Relaxed structures from a DFT study of N on O's site near the interface of amorphous HfO2 on amorphous InGaZn4O7

They can include metastable forms and reference structures, such as a clean host or a free molecule. Learned potentials proposed many of the starting structures, and made any amorphous part.

A periodic cell (Ga11Hf40In11NO156Zn44, charge +2, net moment 1 μB), relaxed in r2SCAN:
263
Lattice="11 0 0 0 11 0 0 0 26.5684" pbc="T T T"
O 4.218 8.85 0.046
O 5.036 2.913 0.176
O 10.997 7.059 0.309
O 2.981 6.573 0.549
O 6.743 8.934 0.78
O 9.704 9.441 0.823
In 1.408 2.531 1.022
Zn 7.393 7.114 1.081
Zn 0.029 10.832 1.1
O 1.846 10.057 1.153
O 6.18 5.625 1.422
Zn 2.806 8.412 1.42
Zn 5.973 1.841 1.591
O 1.194 4.52 1.557
In 7.96 10.443 1.598
O 5.259 10.998 1.559
Zn 4.375 6.071 1.903
Zn 10.209 7.761 2.02
Zn 3.355 0.08 2.063
O 10.838 1.533 2.158
O 7.83 1.362 2.394
Zn 5.519 9.105 2.45
O 2.646 1.84 2.54
O 8.928 4.105 2.676
Zn 6.96 4.447 2.741
O 8.473 7.223 2.726
O 4.159 7.833 2.81
Ga 9.273 2.341 2.888
O 5.558 3.185 2.892
Zn 1.453 5.181 3.308
O 7.011 9.863 3.548
O 3.442 5.414 3.556
O 0.095 6.542 3.586
Zn 0.991 1.809 3.828
In 3.74 3.209 3.796
O 10.243 9.203 3.866
O 3.94 10.524 3.933
In 9.079 5.694 4.129
Zn 5.738 0.164 4.37
Zn 8.238 8.656 4.425
O 1.721 3.518 4.472
O 2.162 8.329 4.544
O 9.942 1.863 4.606
Ga 3.599 7.029 4.568
O 7.177 4.81 4.691
Ga 0.359 7.98 4.73
Zn 10.105 10.923 4.743
O 1.26 0.261 5.133
O 4.941 1.955 5.095
Ga 2.732 9.998 5.155
Zn 6.317 3.271 5.374
O 8.297 7.165 5.645
O 5.063 7.328 5.635
O 10.076 4.929 5.869
Zn 1.049 4.625 5.982
Zn 6.532 6.078 6.08
O 8.874 10.328 6.117
Zn 9.518 3.057 6.162
O 2.381 6.044 6.236
O 5.998 10.769 6.365
O 0.076 7.891 6.542
Ga 1.141 1.282 6.705
O 7.733 2.349 6.745
Zn 5.383 8.911 6.683
Zn 4.633 1.192 6.807
O 5.33 4.427 6.831
Ga 7.668 0.435 6.944
O 3.295 9.439 6.862
O 0.429 2.935 6.963
In 9.471 6.513 7.32
Zn 3.701 5.216 7.442
Zn 10.176 9.493 7.373
O 2.809 1.05 7.464
Zn 1.967 7.586 7.506
O 0.069 0.216 7.755
O 7.635 5.425 7.914
In 6.562 3.542 8.349
O 6.354 8.241 8.286
O 5.203 1.923 8.523
Ga 2.637 10.356 8.474
O 7.679 0.177 8.765
Zn 0.612 3.795 8.764
O 2.583 4.047 8.849
O 10.667 5.492 8.764
O 3.47 6.797 8.804
O 9.401 8.293 8.756
O 1.448 8.969 8.834
Zn 3.278 2.256 9.214
Zn 4.622 8.255 9.33
Ga 0.216 0.807 9.502
In 6.728 6.331 9.536
Zn 5.721 0.433 9.608
O 4.185 10.135 9.583
In 7.694 9.239 9.773
O 2.02 0.635 9.885
O 10.712 2.491 9.887
O 5.312 4.801 9.986
In 10.946 8.806 10.323
Zn 8.187 1.259 10.447
O 7.325 3.026 10.371
In 3.248 5.398 10.393
O 10.099 10.733 10.433
Ga 10.236 5.798 10.5
O 6.044 7.874 10.763
O 8.373 6.004 10.877
O 4.017 2 11.054
O 6.829 10.86 11.116
O 0.483 6.986 11.178
Zn 5.532 3.266 11.314
O 8.857 8.747 11.509
In 3.326 10.853 11.518
Zn 8.363 4.142 11.619
Zn 10.731 2.514 11.845
O 10.358 4.432 11.761
O 1.566 9.635 11.9
O 2.213 4.481 12.025
O 3.679 6.726 12.083
Zn 9.276 10.511 12.239
O 9.026 1.502 12.283
Zn 2.069 7.823 12.277
Zn 2.69 2.563 12.382
Ga 5.159 7.797 12.387
Zn 8.215 7.255 12.534
O 4.579 9.503 12.609
Zn 6.189 10.689 12.943
Zn 0.555 5.417 13.037
O 0.962 1.639 13.1
O 5.106 3.921 13.119
O 3.782 0.76 13.461
O 8.111 3.993 13.55
Zn 3.458 5.061 13.503
O 6.412 6.99 13.466
Zn 0.942 10.661 13.489
O 6.484 1.517 13.769
O 9.524 6.547 13.796
Ga 8.207 2.163 13.87
O 1.381 7.068 13.913
O 10.1 9.9 13.903
Zn 6.384 4.986 14.01
O 2.937 3.063 14.32
Zn 10.653 8.035 14.276
O 6.942 9.572 14.353
O 10.985 4.199 14.618
Hf 4.784 2.171 14.664
Zn 3.923 10.161 14.679
Hf 1.11 2.633 15.002
O 1.968 9.888 14.976
O 4.267 8.251 15.13
O 9.239 1.379 15.153
Hf 9.217 5.092 15.212
O 3.146 5.651 15.312
Hf 8.57 10.322 15.346
O 7.241 5.809 15.557
Hf 6.428 7.798 15.555
Hf 2.466 7.519 15.71
O 5.187 3.718 16.008
O 8.37 8.265 16.033
O 4.648 0.713 16.105
O 0.484 8.087 16.121
O 0.665 1.205 16.288
O 8.228 3.612 16.255
O 7.411 0.507 16.573
O 2.058 3.215 16.749
O 9.939 10.068 16.738
Hf 0.982 10.254 16.744
O 9.713 5.915 16.933
Hf 3.503 4.589 17.027
O 5.474 6.581 17.048
O 5.864 9.154 17.111
Hf 8.73 1.937 17.386
Hf 6.715 4.714 17.368
Hf 9.952 7.908 17.427
O 2.668 8.887 17.435
Hf 5.759 0.134 17.66
O 2.86 6.375 17.802
O 10.425 3.427 18.023
Hf 4.489 7.968 18.179
O 1.916 0.278 18.323
Hf 1.053 2.168 18.329
O 7.403 3.008 18.479
O 4.994 4.406 18.471
O 0.216 9.272 18.549
O 10.22 1.042 18.58
O 7.811 5.844 18.753
O 8.655 8.642 18.829
O 0.126 6.557 18.87
Hf 9.704 5.035 19.037
O 4.524 9.989 19.016
O 7.68 0.534 19.054
O 2.465 3.95 19.058
O 5.094 1.606 19.193
Hf 1.988 9.524 19.464
Hf 9.409 10.448 19.618
O 5.691 7.407 19.741
Hf 1.806 5.893 19.814
O 3.022 7.774 20.028
Hf 4.287 3.439 20.063
Hf 7.709 7.54 20.212
O 1.123 1.98 20.441
O 8.906 3.534 20.449
Hf 7.42 2.08 20.536
Hf 4.622 0.168 20.639
O 0.194 4.658 20.601
O 9.18 6.402 20.892
N 0.146 9.66 20.86
O 2.664 10.682 20.922
O 6.045 3.668 21.052
O 3.495 5.261 21.065
O 8.195 9.435 21.114
O 9.282 0.962 21.231
Hf 10.499 2.759 21.349
O 6.392 0.505 21.484
O 3.822 1.945 21.475
Hf 4.669 7.393 21.539
O 4.918 9.42 21.739
O 1.137 6.699 21.791
O 6.739 7.678 22.13
Hf 2.126 1.137 22.194
O 10.886 9.431 22.168
Hf 10.365 5.822 22.348
Hf 6.789 9.764 22.543
O 0.214 1.418 22.838
O 7.558 2.523 22.763
O 5.293 5.852 22.779
O 1.884 3.525 22.954
O 10.343 3.924 23.038
Hf 6.536 4.186 23.012
Hf 3.245 4.947 23.115
O 3.337 7.504 23.114
Hf 1.417 8.29 23.233
O 2.091 10.238 23.314
Hf 9.824 10.998 23.319
O 8.09 5.569 23.381
O 7.905 0.02 23.643
O 4.651 3.637 23.839
O 10.783 7.101 23.977
O 8.421 8.602 24.1
O 2.346 1.44 24.234
Hf 7.013 7.159 24.226
O 5.751 8.909 24.424
Hf 0.539 2.766 24.511
O 5.577 0.993 24.59
O 9.618 1.635 24.661
O 2.47 5.816 24.74
O 10.799 9.887 24.737
Hf 7.582 1.691 24.757
O 7.269 3.726 25.145
Hf 4.035 2.206 25.2
Zn 8.925 4.857 25.192
O 1.992 8.505 25.178
Hf 3.824 7.44 25.292
O 5.514 6.296 25.391
Hf 1.926 10.62 25.356
Hf 9.855 8.199 25.497
O 10.725 4.334 25.608
O 2.182 3.409 25.838
O 8.335 6.717 25.878
O 3.662 0.352 26.095
Hf 5.536 10.334 26.055
O 0.723 1.091 26.174
Zn 5.892 4.596 26.345
O 7.313 0.463 26.385
Hf 1.253 5.533 26.412

A periodic cell (Ga11Hf40In11NO156Zn44, charge +2, net moment 1 μB), relaxed in r2SCAN:
263
Lattice="11 0 0 0 11 0 0 0 26.5684" pbc="T T T"
O 4.376 8.807 -0.002
O 5.084 2.86 0.059
O 3.094 6.579 0.393
O 0.182 7.247 0.651
In 1.466 2.705 0.914
O 6.783 9.009 0.875
O 9.741 9.535 1.044
O 1.86 10.124 1.073
Zn 0.054 10.961 1.067
Zn 7.375 7.183 1.222
Zn 2.817 8.452 1.214
O 1.359 4.687 1.401
O 6.182 5.645 1.382
O 5.29 0.082 1.555
Zn 5.965 1.93 1.557
In 7.966 10.548 1.642
Zn 4.353 6.073 1.825
Zn 3.357 0.159 1.973
O 10.865 1.687 2.068
Zn 10.236 7.934 2.289
O 7.811 1.482 2.367
O 2.639 1.915 2.463
Zn 5.521 9.206 2.468
O 8.915 4.184 2.707
Zn 6.944 4.485 2.744
O 4.16 7.899 2.686
Ga 9.29 2.421 2.838
O 5.492 3.272 2.835
O 8.456 7.303 2.855
Zn 1.447 5.245 3.203
O 3.44 5.504 3.545
O 7.019 9.952 3.599
O 0.095 6.522 3.721
Zn 0.996 1.851 3.752
In 3.702 3.274 3.77
O 3.938 10.554 3.87
O 10.311 9.176 3.993
In 9.043 5.732 4.186
Zn 5.713 0.242 4.362
O 1.678 3.581 4.401
Ga 3.704 7.174 4.397
Zn 8.198 8.708 4.514
O 9.94 1.869 4.552
O 2.208 8.341 4.61
O 7.116 4.858 4.693
Zn 10.13 10.944 4.741
Ga 0.428 7.938 4.857
O 1.285 0.319 5.101
O 4.899 2.016 5.088
Ga 2.753 10.054 5.132
Zn 6.275 3.322 5.398
O 5.067 7.406 5.586
O 8.247 7.199 5.728
Zn 0.963 4.608 5.944
O 9.993 4.915 5.912
Zn 9.486 3.033 6.132
Zn 6.491 6.124 6.092
O 8.876 10.364 6.116
O 2.217 5.96 6.438
O 5.992 10.818 6.355
O 0.042 7.884 6.638
Ga 1.141 1.292 6.694
O 7.707 2.367 6.738
Zn 5.362 8.962 6.697
Zn 4.602 1.207 6.799
O 3.37 9.605 6.841
Ga 7.652 0.461 6.936
O 5.327 4.482 6.869
O 0.38 2.917 6.954
Zn 3.65 5.173 7.449
In 9.439 6.502 7.362
Zn 10.126 9.501 7.384
O 2.792 1.127 7.496
Zn 1.835 7.424 7.685
O 0.129 0.169 7.761
O 7.639 5.413 7.976
O 6.337 8.254 8.293
In 6.564 3.549 8.366
O 5.208 1.933 8.521
Ga 2.639 10.365 8.459
Zn 0.614 3.809 8.739
O 7.693 0.178 8.755
O 10.702 5.53 8.786
O 9.393 8.312 8.8
O 2.577 4.029 8.907
O 3.49 6.778 8.863
O 1.506 8.938 8.881
Zn 3.28 2.246 9.232
Zn 4.606 8.266 9.336
Ga 0.232 0.812 9.495
Zn 5.734 0.439 9.592
In 6.702 6.342 9.555
O 4.194 10.148 9.588
In 7.689 9.245 9.794
O 2.024 0.616 9.902
O 10.706 2.495 9.866
O 5.333 4.785 10.037
In 10.96 8.827 10.333
Zn 8.226 1.235 10.435
O 7.341 2.998 10.379
In 3.276 5.375 10.424
Ga 10.24 5.817 10.515
O 10.118 10.756 10.456
O 6.038 7.89 10.782
O 8.377 6.028 10.888
O 4.028 1.981 11.072
O 6.84 10.862 11.103
O 0.473 7.006 11.209
Zn 5.55 3.227 11.327
O 8.867 8.785 11.546
In 3.347 10.841 11.516
Zn 8.361 4.154 11.585
Zn 10.724 2.517 11.82
O 10.357 4.437 11.762
O 1.588 9.619 11.92
O 2.212 4.473 12.046
O 3.684 6.721 12.123
O 9.038 1.48 12.29
Zn 2.059 7.799 12.288
Zn 9.344 10.509 12.298
Zn 2.679 2.543 12.38
Ga 5.154 7.804 12.409
Zn 8.22 7.28 12.531
O 4.634 9.535 12.641
Zn 6.287 10.643 12.941
Zn 0.581 5.383 13.039
O 0.943 1.624 13.073
O 5.105 3.898 13.128
O 3.666 0.751 13.482
O 8.097 3.984 13.515
Zn 3.47 5.036 13.513
O 6.434 7.004 13.461
Zn 1 10.659 13.502
O 6.452 1.49 13.737
Ga 8.168 2.148 13.819
O 9.523 6.593 13.809
O 1.389 7.038 13.942
Zn 6.381 4.991 13.976
O 10.151 9.893 13.99
O 2.912 3.067 14.329
Zn 10.707 8.023 14.333
O 7.017 9.576 14.409
Hf 4.753 2.128 14.648
O 10.95 4.159 14.602
Zn 3.974 10.131 14.667
Hf 1.09 2.591 14.977
O 2.013 9.781 14.963
O 4.318 8.193 15.066
O 9.142 1.362 15.157
Hf 9.206 5.116 15.161
O 3.145 5.606 15.327
O 7.209 5.812 15.538
Hf 8.626 10.247 15.459
Hf 6.415 7.777 15.563
Hf 2.515 7.477 15.708
O 5.133 3.654 16.003
O 4.706 0.644 16.063
O 8.351 8.231 16.13
O 0.645 1.062 16.152
O 8.158 3.658 16.178
O 0.542 8.009 16.23
O 1.995 3.096 16.747
Hf 1.058 10.175 16.707
O 7.514 0.371 16.767
O 9.728 5.884 16.885
O 10.049 9.905 16.853
Hf 3.441 4.485 17.006
O 5.466 6.526 17.046
Hf 8.742 2.034 17.216
O 5.821 9.083 17.171
Hf 6.669 4.691 17.356
O 2.779 8.839 17.403
Hf 9.935 7.813 17.48
Hf 5.73 0.061 17.719
O 2.86 6.287 17.838
O 10.359 3.392 17.939
Hf 4.54 7.832 18.243
O 1.875 0.254 18.291
O 10.053 0.976 18.426
Hf 0.931 2.117 18.353
O 7.354 2.864 18.415
O 4.932 4.37 18.439
O 7.797 5.775 18.684
O 0.425 8.997 18.772
O 0.095 6.482 18.902
O 8.715 8.618 18.94
O 2.346 3.85 19.008
Hf 9.651 4.986 19.063
O 4.425 9.967 19.085
O 4.967 1.564 19.156
O 7.221 0.265 19.283
Hf 2.317 9.558 19.43
Hf 9.085 10.601 19.62
Hf 1.808 5.752 19.804
O 5.787 7.421 19.8
N 0.198 9.751 19.919
Hf 4.226 3.36 20.029
O 3.083 7.677 20.079
O 0.854 1.933 20.433
O 8.851 3.58 20.402
Hf 7.761 7.605 20.376
Hf 7.351 2.135 20.543
O 0.136 4.654 20.65
Hf 4.658 0.237 20.733
O 9.112 6.296 20.869
O 9.151 1.089 20.971
O 5.958 3.617 21.047
O 3.407 5.027 20.99
O 2.744 10.57 21.081
O 8.388 9.48 21.346
O 3.619 1.918 21.385
Hf 10.316 2.786 21.511
Hf 4.73 7.476 21.613
O 6.335 0.692 21.715
O 5.11 9.494 21.712
Hf 1.867 1.062 22.119
O 1.443 6.267 22.086
O 6.802 7.753 22.258
Hf 10.396 5.991 22.35
O 10.671 8.154 22.389
O 7.729 2.686 22.674
O 5.128 5.81 22.665
Hf 6.838 9.934 22.721
O 10.941 1.298 22.944
O 1.741 3.271 22.877
Hf 6.474 4.228 23.028
Hf 3.072 4.754 22.988
O 10.303 4.096 23.126
O 1.27 10.056 23.131
O 3.527 7.915 23.167
Hf 10.066 10.008 23.153
O 8.098 5.622 23.443
Hf 1.486 7.972 23.385
O 8.354 0.075 23.542
O 4.591 3.536 23.689
O 2.515 1.093 24.023
O 8.757 8.615 24.112
Hf 7.272 7.231 24.369
O 5.693 0.836 24.485
O 6.026 8.993 24.476
Hf 0.508 2.685 24.566
O 2.568 5.934 24.55
O 0.052 6.869 24.572
Hf 7.739 1.623 24.661
Zn 9.094 4.319 24.844
O 7.134 3.687 24.995
Hf 4.094 2.103 25.089
O 9.532 2.3 25.069
O 10.754 9.893 25.065
Hf 4.017 7.435 25.21
O 2.131 8.562 25.24
O 5.679 6.286 25.283
Hf 1.869 10.599 25.304
O 2.351 3.22 25.62
O 10.952 4.341 25.671
Hf 9.966 8.19 25.849
O 3.683 0.298 26.056
O 0.771 1.151 26.107
O 8.374 6.955 26.079
Hf 5.606 10.374 26.088
Hf 1.228 5.805 26.244
O 7.421 0.445 26.326
Zn 5.963 4.571 26.318

A periodic cell (Ga11Hf40In11NO156Zn44, charge +1), relaxed in r2SCAN:
263
Lattice="11 0 0 0 11 0 0 0 26.5684" pbc="T T T"
O 5.026 2.988 0.184
O 0.096 7.117 0.405
O 3.055 6.574 0.521
O 6.744 9.001 0.839
O 9.791 9.498 0.794
In 1.456 2.558 1.016
Zn 7.428 7.194 1.09
Zn 0.108 10.863 1.113
O 1.92 10.083 1.19
Zn 2.864 8.427 1.299
O 6.242 5.653 1.37
O 1.252 4.559 1.533
In 8.027 10.506 1.529
O 5.31 0.085 1.556
Zn 5.985 1.933 1.57
Zn 4.426 6.072 1.848
Zn 10.236 7.823 2.039
Zn 3.406 0.123 2.057
O 10.891 1.578 2.154
O 7.869 1.44 2.282
Zn 5.579 9.213 2.466
O 2.677 1.871 2.559
O 8.954 4.151 2.702
Zn 6.992 4.496 2.723
O 4.243 7.887 2.722
Ga 9.308 2.383 2.846
O 8.498 7.28 2.755
O 5.59 3.233 2.937
Zn 1.48 5.224 3.283
O 3.475 5.488 3.552
O 0.113 6.55 3.636
O 7.084 9.963 3.56
Zn 1.016 1.842 3.833
In 3.749 3.26 3.8
O 10.295 9.216 3.889
O 3.989 10.518 3.933
In 9.09 5.732 4.146
Zn 5.768 0.213 4.385
Ga 3.723 7.161 4.419
Zn 8.253 8.678 4.406
O 1.731 3.562 4.47
O 9.938 1.876 4.58
O 2.216 8.337 4.576
O 7.169 4.858 4.689
Zn 10.106 10.943 4.726
Ga 0.406 7.986 4.761
O 1.292 0.29 5.139
O 4.927 1.983 5.113
Ga 2.764 10.031 5.161
Zn 6.302 3.312 5.355
O 5.081 7.382 5.617
O 8.292 7.204 5.665
O 10.033 4.926 5.893
Zn 0.998 4.607 5.996
Zn 9.492 3.051 6.144
Zn 6.529 6.109 6.087
O 8.898 10.382 6.137
O 2.261 5.978 6.412
O 6.008 10.799 6.38
O 0.06 7.908 6.562
Ga 1.142 1.279 6.725
Zn 5.376 8.947 6.714
Zn 4.619 1.202 6.82
O 7.717 2.369 6.753
O 5.324 4.453 6.843
O 3.342 9.53 6.872
Ga 7.668 0.46 6.963
O 0.386 2.911 6.975
In 9.458 6.519 7.334
Zn 10.152 9.497 7.377
O 2.802 1.092 7.51
Zn 3.674 5.186 7.46
Zn 1.886 7.487 7.61
O 0.124 0.171 7.788
O 7.62 5.442 7.933
O 6.342 8.257 8.313
In 6.554 3.55 8.355
O 5.203 1.927 8.541
Ga 2.628 10.352 8.484
O 7.685 0.182 8.783
Zn 0.6 3.795 8.769
O 10.654 5.497 8.785
O 9.399 8.302 8.78
O 2.566 4.024 8.904
O 3.489 6.779 8.857
O 1.483 8.929 8.877
Zn 3.27 2.241 9.246
Zn 4.605 8.259 9.358
Ga 0.213 0.798 9.527
Zn 5.707 0.433 9.621
In 6.7 6.333 9.553
O 4.176 10.136 9.61
In 7.69 9.241 9.798
O 2.009 0.603 9.92
O 10.705 2.483 9.899
O 5.307 4.787 10.013
In 10.95 8.801 10.344
O 7.317 3.018 10.383
In 3.242 5.382 10.427
Zn 8.172 1.249 10.469
Ga 10.215 5.794 10.522
O 10.098 10.723 10.461
O 6.027 7.867 10.794
O 8.352 6.007 10.893
O 4.006 1.976 11.083
O 6.81 10.848 11.124
O 0.461 6.978 11.204
Zn 5.52 3.246 11.326
O 8.842 8.749 11.544
In 3.304 10.825 11.546
Zn 8.333 4.146 11.634
O 10.33 4.422 11.778
Zn 10.703 2.502 11.859
O 2.18 4.469 12.046
O 1.544 9.611 11.951
O 3.647 6.713 12.124
O 9.005 1.478 12.303
Zn 2.029 7.795 12.331
Zn 9.3 10.497 12.282
Zn 2.654 2.545 12.388
Ga 5.13 7.778 12.412
Zn 8.178 7.255 12.555
O 4.57 9.491 12.646
Zn 6.193 10.65 12.956
O 0.93 1.607 13.104
O 5.072 3.9 13.123
Zn 0.529 5.389 13.069
O 3.691 0.724 13.493
Zn 3.428 5.034 13.53
O 6.38 6.967 13.488
O 8.075 3.974 13.556
Zn 0.955 10.633 13.563
O 6.442 1.493 13.76
O 9.485 6.539 13.815
Ga 8.167 2.142 13.876
Zn 6.344 4.95 14.04
O 1.325 7.047 13.967
O 10.09 9.886 13.97
O 2.893 3.047 14.323
Zn 10.611 8.012 14.348
O 6.939 9.541 14.37
O 10.941 4.167 14.633
Hf 4.737 2.134 14.665
Zn 3.889 10.135 14.73
Hf 1.068 2.587 15.011
O 1.941 9.796 15.049
O 9.211 1.373 15.165
Hf 9.188 5.088 15.227
O 4.228 8.217 15.172
O 3.102 5.63 15.331
Hf 8.544 10.273 15.393
O 7.201 5.791 15.574
Hf 6.39 7.765 15.584
Hf 2.423 7.497 15.762
O 5.146 3.689 15.981
O 4.614 0.675 16.102
O 8.339 8.226 16.063
O 0.668 1.095 16.233
O 8.168 3.612 16.226
O 0.429 8.057 16.213
O 7.373 0.493 16.55
O 2.03 3.123 16.742
Hf 0.936 10.192 16.826
O 9.866 10.009 16.853
Hf 3.455 4.519 17.014
O 9.677 5.889 16.957
O 5.455 6.56 17.085
O 5.828 9.124 17.12
Hf 8.699 1.96 17.313
Hf 6.672 4.702 17.391
Hf 9.894 7.854 17.514
O 2.595 8.826 17.519
Hf 5.729 0.097 17.675
O 2.832 6.302 17.829
O 10.403 3.407 17.94
Hf 4.463 7.943 18.23
O 1.825 0.209 18.382
Hf 0.996 2.116 18.362
O 7.351 2.952 18.447
O 4.944 4.341 18.44
O 10.158 1.032 18.481
O 0.082 9.265 18.748
O 7.786 5.779 18.785
O 0.102 6.53 18.921
O 8.533 8.579 18.871
O 7.586 0.425 19.016
O 2.406 3.846 19.018
O 4.532 9.947 19.044
Hf 9.695 4.962 19.07
O 5.07 1.539 19.182
Hf 9.287 10.473 19.489
Hf 1.893 9.428 19.595
Hf 1.823 5.765 19.802
O 5.701 7.378 19.764
Hf 4.249 3.355 20.05
O 3.025 7.716 20.063
Hf 7.709 7.456 20.285
O 8.95 3.407 20.364
O 1.003 1.927 20.462
Hf 7.385 2.077 20.521
O 0.19 4.602 20.594
Hf 4.582 0.145 20.665
O 9.128 6.242 20.917
O 2.625 10.695 20.894
O 6.014 3.587 21.007
O 3.488 5.11 20.956
O 9.349 0.836 21.066
O 8.371 9.449 21.222
O 6.382 0.526 21.496
O 3.73 1.907 21.457
Hf 10.441 2.683 21.468
N 0.59 9.415 21.475
Hf 4.679 7.415 21.569
O 4.948 9.443 21.765
O 1.431 6.378 21.941
O 10.647 8.363 21.979
O 6.75 7.728 22.159
Hf 2.025 1.073 22.255
Hf 10.497 5.896 22.328
O 7.667 2.586 22.646
O 5.209 5.785 22.641
Hf 6.799 9.833 22.61
Hf 9.872 10.22 22.718
O 1.755 3.416 22.884
O 0.055 1.244 22.951
O 10.278 4.025 23.045
Hf 6.446 4.178 23.008
Hf 3.079 4.892 22.991
O 3.414 7.601 23.163
Hf 1.455 8.347 23.178
O 2.379 10.238 23.37
O 8.197 0.058 23.493
O 7.991 5.553 23.455
O 4.535 3.608 23.734
O 8.705 8.607 23.863
O 10.95 6.915 24.132
O 2.356 1.448 24.245
Hf 7.208 7.237 24.29
O 6.038 9.064 24.424
O 10.978 9.761 24.41
O 5.614 0.987 24.547
Hf 7.707 1.618 24.634
Hf 0.527 2.67 24.59
O 2.56 5.755 24.72
Zn 9.051 4.294 24.76
O 9.535 2.25 25.003
O 7.094 3.644 24.997
Hf 4.069 2.235 25.185
Hf 3.829 7.38 25.245
O 1.989 8.487 25.22
O 5.611 6.368 25.307
Hf 2.015 10.598 25.343
Hf 10.063 8.181 25.47
O 10.844 4.386 25.584
O 2.236 3.369 25.843
O 8.401 7.063 25.93
Hf 5.578 10.393 26.04
O 3.698 0.41 26.123
O 0.736 1.046 26.149
O 7.404 0.412 26.276
Zn 5.953 4.636 26.272
Hf 1.26 5.568 26.357
O 4.261 8.88 26.475
